First-principles data

We ran DFT (r2SCAN) on N on Si's site near the interface of SiO2 on Si(001) (model 2) (in the silicon, 3.1 Å away from interface 1) (remark: one site in one model; shallow levels aren't counted) and found that its equilibrium charge state at EF = E_VBM of Si is 0.00 e and its equilibrium charge state at EF = EC in Si is -1 e.